Calculated properties

According to DFT (PBE), trigonal PbCdSe2 (space group P3m1, no. 156) has a formation energy of -0.49 eV/atom.
According to MACE-MPA-0 (machine-learned potential), tetragonal Mg2LiNi3In2 (space group P-4m2, no. 115) has a formation energy of -0.22 eV/atom.